formula; case; theory; remark; isotropic ⁶⁹Ga hyperfine coupling a [MHz]; axial ⁶⁹Ga hyperfine coupling b (A∥ = a + 2b) [MHz]
gallium nitride; Ga on the N site, charge 0, spin 1, about C3v symmetry, nucleus: Ga with 4 N at 1.95 to 1.96 Å, 3.73 Å from the atom with the most spin, mean of 3 alike; r2SCAN on HSE06 geometries; "the isotropic part lacks core polarization; in a test radical the isotropic part was over 25% off the all-electron value"; -10.4; 0.24